compound	case	method	remark	initial-state O 1s core-level binding energy shift relative to the O average in the defect-free film [eV]	initial-state O 1s core-level binding energy shift relative to the same atom in the defect-free structure [eV]
amorphous indium-gallium oxide (3:1 In:Ga)	O atom (bonded to 4 In; 2.51 Å from the defect) at an O vacancy with one H 2.3 Å away (charge -1; as H on metal; the missing O was bonded to 3 In; the metals nearest to the vacant site are In at 1.3 Å, In at 2.0 Å, In at 2.5 Å, In at 3.7 Å and In at 3.8 Å)	r2SCAN meta-GGA	not checked against measurements; a learned potential made the glass; the structure isn't a minimum in HSE06; it may ionize in a larger cell; metals trap two of the electrons, and in HSE06 such forms are almost never as stable as charge +1; without the cell's charged background, about 0.2 eV higher per unit of positive charge; with the core hole its sign may differ	0.13	0.02
amorphous gallium-zinc oxide (5:1 Ga:Zn)	O atom (bonded to 2 Ga and 1 Zn; 2.06 Å from the defect) at interstitial H (charge +1; as a hydroxyl; nearest metals Ga at 2.4 Å, Zn at 2.5 Å, Ga at 3.0 Å, Ga at 3.1 Å and Ga at 3.2 Å)	r2SCAN meta-GGA	not checked against measurements; a learned potential made the glass; without the cell's charged background, about 0.2 eV higher per unit of positive charge; with the core hole its sign may differ	0.09	0.32
amorphous indium-zinc oxide (5:1 In:Zn)	O atom (bonded to 3 In; to 4 In without the defect; 3.40 Å from the defect) at interstitial H (charge -1; as a hydroxyl; nearest metals In at 2.5 Å, In at 2.5 Å, In at 2.6 Å, In at 2.9 Å and In at 2.9 Å)	r2SCAN meta-GGA	not checked against measurements; a learned potential made the glass; the structure isn't a minimum in HSE06; it may ionize in a larger cell; metals trap two of the electrons, and in HSE06 such forms are almost never as stable as charge +1; includes a lasting rearrangement of the glass; without the cell's charged background, about 0.2 eV higher per unit of positive charge; with the core hole its sign may differ	-1.04	-1.14
amorphous indium-gallium oxide (1:2 In:Ga)	O atom (bonded to 3 Ga; 2.88 Å from the defect) at an O vacancy with one H 4.3 Å away (charge +1; as H on metal; the missing O was bonded to 1 In and 2 Ga; the metals nearest to the vacant site are Ga at 1.9 Å, In at 2.0 Å, Ga at 2.3 Å, In at 2.9 Å and Ga at 3.5 Å)	r2SCAN meta-GGA	not checked against measurements; a learned potential made the glass; without the cell's charged background, about 0.2 eV higher per unit of positive charge; with the core hole its sign may differ	0.34	0.09
amorphous In-Zn oxide (In:Zn = 1:2)	O atom (bonded to 3 In and 1 Zn; 3.78 Å from the defect) at an O vacancy holding one H (charge -1; as H on metal; the missing O was bonded to 3 In and 1 Zn; nearest metals In at 2.2 Å, In at 2.2 Å, Zn at 2.3 Å, In at 2.3 Å and In at 3.1 Å)	r2SCAN meta-GGA	not checked against measurements; a learned potential made the glass; it may ionize in a larger cell; metals trap two of the electrons, and in HSE06 such forms are almost never as stable as charge +1; without the cell's charged background, about 0.2 eV higher per unit of positive charge; with the core hole its sign may differ	-0.28	-0.08
In2O3 with an amorphous structure	O atom (bonded to 4 In; 3.32 Å from the defect) at interstitial H (charge +1; as a hydroxyl; nearest metals In at 2.6 Å, In at 2.6 Å, In at 2.6 Å, In at 2.7 Å and In at 2.8 Å)	r2SCAN meta-GGA	not checked against measurements; a learned potential made the glass; without the cell's charged background, about 0.2 eV higher per unit of positive charge; with the core hole its sign may differ	0.44	0.33
amorphous gallium-zinc oxide (1:5 Ga:Zn)	O atom (bonded to 2 Ga and 1 Zn; 3.52 Å from the defect) at an O vacancy holding one H (charge +1; as H on metal; the missing O was bonded to 1 Ga and 3 Zn; nearest metals Ga at 1.8 Å, Zn at 2.1 Å, Zn at 2.6 Å, Zn at 2.8 Å and Ga at 3.2 Å)	r2SCAN meta-GGA	not checked against measurements; a learned potential made the glass; without the cell's charged background, about 0.2 eV higher per unit of positive charge; with the core hole its sign may differ	0.13	0.04
amorphous 5:1:3 indium-gallium-zinc oxide	O atom (bonded to 2 In and 2 Zn; 3.45 Å from the defect) at interstitial H (charge -1; as a hydroxyl; nearest metals Zn at 2.3 Å, In at 2.6 Å, Ga at 2.8 Å, In at 2.9 Å and Zn at 3.0 Å)	r2SCAN meta-GGA	not checked against measurements; a learned potential made the glass; it may ionize in a larger cell; metals trap two of the electrons, and in HSE06 such forms are almost never as stable as charge +1; without the cell's charged background, about 0.2 eV higher per unit of positive charge; with the core hole its sign may differ	0.34	0.14